DFT results

Crystal, System, Method, Remark, Intrinsic-atomic-orbital (IAO) charge of Si (ground state) [e]
a-HfO₂ on a-SiO₂, Si atom (bonded to 3 O at 1.67 to 1.70 Å and 1 Hf at 2.79 Å; 2.8 Å from the defect's centre; 0.9 Å into the amorphous SiO2 from the interface) at an O vacancy with added H (charge -1; 1.6 Å into the amorphous HfO2 from the interface) in a stack, hybrid DFT (HSE06), one small model of the interface; includes a wider rearrangement of the stack; atoms move off their sites, 1.07
Hf₀.₅Zr₀.₅O₂/SiO₂ bilayer on (001) silicon, Si atom (bonded to 4 O at 1.57 to 1.70 Å; 3.5 Å from the defect's centre; 0.9 Å into the amorphous Hf0.5Zr0.5O2 from the SiO2/Hf0.5Zr0.5O2 interface nearest the channel's lower face) at an O vacancy (charge +2; 2.3 Å into the amorphous SiO2 from the SiO2/Hf0.5Zr0.5O2 interface nearest the channel's lower face) in a stack, hybrid DFT (HSE06), one small model of the interface; includes a wider rearrangement of the stack; atoms move off their sites, 1.73